DFT results

Crystal  Symmetry  Case  Method  Remark  Result
Sc3Ni4Ge2Si2  Immm  neutral Ge-on-Si antisite defect (GeSi), 33-atom supercell  DFT (LDA)  -  DOS within ~0.4 eV of E_F 0.533 states/eV per atom
Heusler HfCu2Al  -  -  GAM  -  DOS within ~0.4 eV of E_F 0.311 states/eV per atom
NiFe  -  film, in (110) orientation,, approx. thickness: 9 Å, orientation: {100} (parent cubic basis)  DFT-r2SCAN  -  total magnetic moment per atom 1.8 Bohr magnetons per atom
MnPdTe4  -  film, in (010) orientation,, ~8 Å thick ({11-20} of the parent hexagonal lattice), outermost Mn replaced by Ni  DFT-r2SCAN  -  WF 4.8 eV
LaSc2NO2  P-3m1  -  DFT (LDA)  -  DOS within ~0.4 eV of E_F 0.257 states/eV per atom
Ni3Al  Pmmn  -  MS-PBEl  -  DOS within ~0.2 eV of E_F 1.237 states/eV per atom
RuN2  Pnnm  Mo substituting for Ru, 1 in 8  WC  doubtful: it includes the strain energy of another functional's geometry  substitutional energy -0.7 eV
Pt5Ag  P4/mmm  -  MS-PBEl  doubtful: it includes the strain energy of another functional's geometry  E_form 0.0 eV atom⁻¹
ZrCo3Ni3Ge6  P31m  neutral Ni vacancy (VNi), 39-atom supercell  DFT (LDA)  -  DOS within ~0.4 eV of E_F 0.676 states/eV per atom
Ni7In3  C2/m  (100)-oriented surface, film 6.5 angstroms in thickness  BLYP  -  WF 3.7 eV
ZnAl2O4 spinel  Fd-3m  V substituting for Al, 1 in 8  DFT-r2SCAN  -  substitutional energy 2.0 eV
Al6P4AsSb  Pm  neutral As self-interstitial (As(i)), vs. pure elements, 48 atoms/cell  SCAN+rVV10  doubtful: it includes the strain energy of another functional's geometry  ΔE_f 3.2 eV
NaAgCl6  P-1  neutral Li interstitial defect (Li(i)), 32-atom supercell  rVV10  -  net spin magnetic moment per cell 1 Bohr magnetons; largest atomic spin magnetic moment 0.221 Bohr magnetons
Mo2CSi  P-6m2  (11-20)-oriented surface, film 5.9 angstroms in thickness  DFT-r2SCAN  -  WF 4.0 eV
Pd4CuIn  C2/m  (110) surface, 10.4 Å film  DFT (LDA)  -  DOS within ~0.2 eV of E_F 0.517 states/eV per atom
La2Zn5Al3  P-4m2  neutral He interstitial defect (He(i)), 30-atom supercell  DFT-r2SCAN  -  maximum host-atom displacement Δr_max 0.286 Å
UNiSb2  P4/nmm  (101)-oriented surface, film 7.7 angstroms in thickness  DFT-r2SCAN  -  DOS within ~0.2 eV of E_F 1.026 states/eV per atom; spin polarisation in the vicinity of the Fermi level 31.28 %; largest atomic spin magnetic moment 2.512 Bohr magnetons
Sn2SiGe3  Pmm2  Bi substituting for Ge (next to 2 Ge and 2 Si), 1 in 12  TM  doubtful: it includes the strain energy of another functional's geometry  substitutional energy 1.0 eV
In3N2As  P3m1  Sn at the As position (SnAs) (site 2 of 2), 1 out of 6  r2SCAN+D3(BJ)-ATM  doubtful  net spin magnetic moment per cell 0.125 Bohr magnetons; largest atomic spin magnetic moment 0.028 Bohr magnetons
CaMgGe  P31m  neutral Ge vacancy (VGe) (next to 3 Ca and 6 Mg), 27-atom supercell  HISS  doubtful  net spin magnetic moment per cell 0.500 Bohr magnetons; largest atomic spin magnetic moment 0.022 Bohr magnetons
NpPd2Si2  I4/mmm  -  DFT-PBEsol  not the ground state  volume per atom 17 Å³ per atom
AgAl  P21/m  neutral O interstitial defect (O(i)), 32-atom supercell, Ag-rich conditions  DFT-HSE06  doubtful: it includes the strain energy of another functional's geometry  ΔE_f -2.8 eV
TiZn3  -  film, in (0001) orientation,, thickness ≈ 8 Å, Ag substituted for the outermost Zn  HISS  -  DOS within ~0.2 eV of E_F 0.534 states/eV per atom
Tl2Te3  C2/m  -  DFT (LDA)  -  theoretical E_LUMO − E_HOMO 0.000 eV
Cd2OS  I-42d  (110) surface, 7.7 Å film  DFT-HSE06  -  average nearest-neighbor distance ⟨d_NN⟩ 2.226 Å; film thickness (nucleus to nucleus) 6.395 Å; shortest interatomic distance d_min 2.090 Å
WRu6Al5  Cmmm  (010) surface, 6.3 Å film  MGGAC  -  DOS within ~0.2 eV of E_F 0.554 states/eV per atom
MgFeC2O6  R-3  Cr substituting for Fe, 1 in 4  DFT-r2SCAN  -  DOS within ~0.4 eV of E_F 0.200 states/eV per atom; spin polarisation in the vicinity of the Fermi level -29.83 %; net spin magnetic moment per cell 15.96 Bohr magnetons; largest atomic spin magnetic moment 3.582 Bohr magnetons
CuZrF6  C2/m  (001)-oriented surface, film 12.4 angstroms in thickness  DFT-PBEsol  -  WF 7.9 eV
MgCd2ZnSe4  P3m1  (11-20)-oriented surface, film 8.4 angstroms in thickness  DFT-PBEsol  -  CBM depth below vacuum 4.0 eV
ZrSn3O8  I-42m  -  mBEEF  -  volume per atom 12 Å³ per atom
RbC  Pnma  neutral C vacancy (5-fold site), 32-atom cell, Rb-rich  DFT-HSE06  -  ΔE_f 4.1 eV
Ga2Ti2O7  P21/c  (010)-oriented surface, film 9.8 angstroms in thickness  DFT-r2SCAN  -  specific surface energy 1.0 J m⁻²